DFT results

## NbTaAg₂O₆ (space group R3)
an optimally tuned hybrid (PBE-based) results
tuned fraction of short-range exact exchange: 42.5 %
WF spread Ω for the orbital used to tune the hybrid: 0.72 Å²

## orpiment (arsenious sulfide) (space group P2₁/c)
an optimally tuned hybrid (PBE-based) results
tuned fraction of short-range exact exchange: 23.7 %
WF spread Ω for the orbital used to tune the hybrid: 2.30 Å²